Compound & Case & Functional & Remark & Effective Hubbard correlation energy U of the defect at charge +1 [eV] & Effective Hubbard correlation energy U of the defect at charge 0 [eV] \\
\hline
V_C near the interface in SiO2/4H-SiC model 3, with SiO2 on both polar faces & 1.2 Å from the SiO2/4H-SiC(0001) interface (Si face, interface 1), on the SiC side, site bonded to 4 Si & HSE06 & one site in one model; the defect moves or rebonds away from this site; this method missed its lab check & -0.31 & 1.59 \\